First-principles data

| Crystal | Case | Theory | Remark | Result |
|---|---|---|---|---|
| Si dangling bond back-bonded to three O atoms near the Si(001)/SiO₂ interface, model 2 | 2.6 Å into the amorphous SiO2 from interface 1, total charge 0, reaction: Si-H → bare Si + H on a nearby anion | RPBE | one path at one site in one model; the same calculation in HSE06 missed its lab check | forward barrier height 3.34 eV |
| O-vacancy defect near the interface of an amorphous SiO₂ film on amorphous InGaZnO₄ | 1.3 Å into the amorphous InGaZnO4 from interface 1, total charge 0, reaction: the O vacancy + H2 → 2 H on its cations | r2SCAN+rVV10 | one path at one site in one model; not checked against measurements | forward barrier height 0.63 eV; back-reaction barrier, E_b,rev 0.83 eV; ΔE_rxn -0.20 eV |
| a regular Hf-O bond near the interface of amorphous HfO2 on amorphous SiO2 | 2.1 Å into the amorphous HfO2 from interface 1, total charge 0, reaction: among the atoms of Hf-O + NH3, a step that breaks Hf-O, Hf-O, Hf-O, Hf-O, Hf-O, Hf-O, Hf-O and N-H and forms Hf-O, Hf-N, Hf-O and O-H | r2SCAN | one path at one site in one model; a more direct path may be much lower; an end point may not be fully relaxed; more than one step, with one saddle converged; not checked against measurements | forward barrier height 2.55 eV; back-reaction barrier, E_b,rev 0.05 eV |
| regular Si-N bond near the interface of nitrided SiO2 on 4H-SiC(11-20) | 0.8 Å into the 4H-SiC from interface 1, total charge 0, reaction: among the atoms of Si-N + H2O, a step that breaks Si-O and O-H and forms Si-O, Si-O and N-H | HISS | one path at one site in one model; a more direct path may be much lower; not checked against measurements | forward barrier height 1.89 eV; back-reaction barrier, E_b,rev 1.33 eV |
| an O vacancy near the interface of amorphous Al2O3 on ZnO(11-20) | 5.3 Å into the amorphous Al2O3 from interface 1, total charge +1, reaction: H in the O vacancy → the vacancy + H on a nearby anion | r2SCAN | one path at one site in one model; not checked against measurements | forward barrier height 3.04 eV |
| a Si dangling bond (backed by two O and one Si) near the interface of SiO2 on Si0.75Ge0.25(110) strained to Si | 1.4 Å into the amorphous SiO2 from interface 1, total charge 0, reaction: Si• + HCl → Si-Cl + H | HSE06 | one path at one site in one model; not checked against measurements | forward barrier height 0.64 eV; back-reaction barrier, E_b,rev 0.68 eV; ΔE_rxn -0.04 eV |
| N-Si2 dangling bond near the polar GaN/Si₃N₄ interfaces | 2.4 Å into the amorphous Si3N4 from interface 2, the N face, (000-1), of GaN against Si3N4, total charge +1, reaction: N-H + H on an anion → bare N + H2 | r2SCAN | one path at one site in one model; a lower spin state wasn't relaxed; not checked against measurements | forward barrier height 3.77 eV; back-reaction barrier, E_b,rev 1.71 eV |
| a regular Ga-O bond near the interface of amorphous HfO2 on amorphous InGa3Zn2O8 | 2.2 Å into the amorphous InGa3Zn2O8 from interface 1, total charge 0, reaction: Ga-O + NH3 → Ga-NH2 + H-O | r2SCAN+rVV10 | one path at one site in one model; more than one step, with one saddle converged; not checked against measurements | forward barrier height 1.02 eV |
| Si dangling bond back-bonded to three Si atoms near the interface of a Si(001)/SiO₂/HfO₂ stack | 0.4 Å into the Si from interface 1, the upper (001) face of Si against SiO2, total charge 0, reaction: Si-H → bare Si + H in a nearby bond | HSE06 | one path at one site in one model; this method missed its lab check | forward barrier height 2.53 eV |
| Si dangling bond back-bonded to three N atoms near the interface of Si₃N₄ on the polar faces of Al₀.₂₅Ga₀.₇₅N | 5.1 Å into the amorphous Si3N4 from interface 2, the N face, (000-1), of Al0.25Ga0.75N against Si3N4, total charge 0, reaction: Si• + HF → Si-F + H | HISS | one path at one site in one model; the start was held apart, and is no minimum; a higher saddle may be missing; more than one step, with one saddle converged; the path dips below its start; not checked against measurements | forward barrier height 0.38 eV |
| an As dangling bond (backed by one As, one Ga and one In) near the interface of Al2O3 on As-terminated In0.5Ga0.5As(001) | 1.4 Å into the In0.5Ga0.5As from interface 2, the lower As-terminated (001) face of In0.5Ga0.5As against Al2O3, total charge 0, reaction: among the atoms of As• + H2O, a step that breaks O-H and forms As-H | r2SCAN | one path at one site in one model; a more direct path may be much lower; the reactants have a lower arrangement; not checked against measurements | forward barrier height 0.20 eV |
| Ga dangling bond back-bonded to three N atoms near the interface of SiO₂ on the polar faces of GaN | 0.7 Å into the GaN from interface 1, the Ga face, (0001), of GaN against SiO2, total charge 0, reaction: among the atoms of Ga• + HCl, a step that breaks O-H and forms Ga-Cl | HISS | one path at one site in one model; a more direct path may be much lower; an end point may not be fully relaxed; no saddle lies above both ends; not checked against measurements | forward barrier height 1.06 eV |
| host Ga-O bond close to the interface of an amorphous Al₂O₃ film on amorphous In₃GaZn₂O₈ | 0.4 Å into the amorphous Al2O3 from interface 1, total charge 0, reaction: Ga-O + HF → Ga-F + H-O | RPBE | one path at one site in one model; no saddle lies above both ends; not checked against measurements | forward barrier height 0.37 eV |
| an O vacancy near the interface of amorphous HfO2 on amorphous Al2O3 | 5.0 Å into the amorphous Al2O3 from interface 1, total charge +1, reaction: H in the O vacancy → the vacancy + H on a nearby anion | HISS | one path at one site in one model; not checked against measurements | forward barrier height 3.13 eV |